First-principles data

KZn2BO3Br2 in R32, As_O center, 1 out of 12 by DFT-PBEsol -> total magnetic moment per cell 1 μB, largest atomic spin magnetic moment 0.221 μB
CaPtGe (10-10) surface in P-62m, 18.2 Å thick by vdW-DF2 (remark: doubtful: it includes the strain energy of another functional's geometry) -> surface formation energy 0.74 J/m^2
Sr2CaMg3 in P4/mmm, (110) surface, 5.7 Å film by HSEsol -> work function Φ 2.76 eV
NbV3Mo2Al2 in C2 by BEEF-vdW -> calculated bandgap 0.00 eV
Y3Si, (010)-oriented film, ca. 14 Å thick, outermost yttrium exchanged for lanthanum by DFT-HSE06 -> calculated bandgap 0.00 eV
Ir3CoSi2 (110) surface in Pmc2_1, 10.4 Å thick by HSEsol -> N(E) within ~0.2 eV of E_F 0.299 states/eV per atom, largest atomic spin magnetic moment 2.124 μB
MgSe in P4_2/mnm, As_Se center, 1 out of 16 by optB88-vdW -> total magnetic moment per cell 0.997 μB, largest atomic spin magnetic moment 0.313 μB
IrGe4 in P3_121 by optPBE-vdW -> N(E) within ~0.4 eV of E_F 0.244 states/eV per atom
Yb3Co (100) surface in Pnma, 3.6 Å thick by r2SCAN+rVV10 -> work function Φ 2.65 eV
TaW3SSe7 in Cm, Te_Se center (site 4 of 7), 7.14% Te substitution by HSE06+D3(BJ) (remark: doubtful: the cells may differ in a second way, such as a distortion that only some of them made, so their differences needn't come from the stated change) -> N(E) within ~0.4 eV of E_F 0.120 states/eV per atom
ordered Cd0.75Zn0.25Se0.5Te0.5 in R3m, V_Se^{×} center (site 1 of 2), supercell size: 32 atoms, reference: pure elements by DFT-PBEsol -> defect formation enthalpy ΔH_f 2.89 eV
Ti3Co2 (110) surface in P4/mmm, 8.3 Å thick by DFT-r2SCAN (remark: doubtful) -> surface formation energy 2.14 J/m^2
Ti5Cu2Ni in I4/mmm by WC (remark: doubtful: it includes the strain energy of another functional's geometry) -> excess enthalpy over a mechanical mixture of Im-3m Ti5Ni3 and Im-3m Ti5Cu3 5.967 meV per atom
Ag7Cu2 (010) surface in P-1, 9.6 Å thick by DFT (LDA) (remark: doubtful) -> N(E) within ~0.2 eV of E_F 0.328 states/eV per atom
Mg3TiRh4 in R-3m by r2SCAN+rVV10 -> N(E) within ~0.4 eV of E_F 0.385 states/eV per atom
W5Mo2 in R-3m by DFT-PBEsol -> N(E) within ~0.4 eV of E_F 0.529 states/eV per atom